aqueous cleavage of the Si-Br bond of Si(SiH3)3-Br (a cluster model of silicon after a halogen's etch) by water (helped by F⁻), 3 further explicit waters, etchant at 1 mol/L, associative path; ωB97M-V/C-PCM//B3LYP-D4 (remark: this method missed its lab check; the change with temperature is unreliable; rough, as its top isn't a saddle); log10 of the Eyring rate per bond in s⁻¹ (80 °C, 1 mol/L of etchant) 6.7
AlH(ads) on Pt(111); RPBE//rev-vdW-DF2 (remark: the same calculation in rev-vdW-DF2 missed its lab check); formation energy (against Al(s) and H2(g)) -1.72 eV
a Si vacancy near the interface of SiO2 on Si(001) (model 3), 8.8 Å into the Si from interface 2, at a site bonded to 4 Si; r2SCAN meta-GGA (remark: one site in one model; one charge is only metastable; a nearby site is lower; a lower state of another sort isn't counted; the defect moves or rebonds away from this site; the carrier is trapped on other atoms nearby; the same calculation in HSE06 missed its lab check); transition level above valence band of Si (-1/-2) 0.84 eV
alpha-GeTe [R3m, #160], Mg_Ge; DD-RSH-CAM; distance from the Mg atom to its nearest neighbour, Te (charge 0) 2.88 Å; displacement of the Mg atom from the lattice site (charge 0) 0.10 Å
aqueous conversion of [Cd(C6H4O2)(H2O)3] (distorted square pyramidal, singlet, ligand bound by 2 phenolic O) to [Cd(C6H5O2)(OH)(H2O)3] (trigonal bipyramidal, singlet, ligand bound by 1 phenolic O, protonated at phenolic O), balanced by liquid water; ligand, in any protonation state: catecholate; LC-ωPBE-D3(BJ)/SMD//B3LYP-D4 with no outer waters (remark: not checked against measurements); standard Gibbs energy change at 25 °C 22.5 kJ/mol
Ag [Fm-3m, #225], substrate-free layer, 0.62 nm thick, parallel to the (100) plane, 3 atomic layers; PBEsol on rescaled r2SCAN geometries (remark: not checked against measurements); excess energy over the bulk crystal (0 K) 0.383 eV/atom; excess energy per nominal surface area (0 K) 1.12 J/m²
first transition state in the aqueous cleavage of the Si-Si bond of Si(SiH3)(CH3)(OH)-SiH3 (a cluster model of silicon with carbon) by water, 3 further explicit waters, in pure water, direct path with no adduct; at this point: Si-O forms, Si-Si breaks and H transfer; B3LYP-D4/C-PCM; Si-Si distance (bond to the leaving group) 3.111 Å; magnitude of the imaginary frequency 87 cm-1; Si-O distance (forming bond) 1.740 Å; angle between the forming bond and the bond to the leaving group 178 degrees
bcc tungsten (110) junction containing 7 hydrogen atoms per square nanometre at the interface, listed from the bottom up, close-packed rows parallel; r2SCAN meta-GGA (remark: an idealized interface); net Bader charge per area of the H -3.0 e/nm²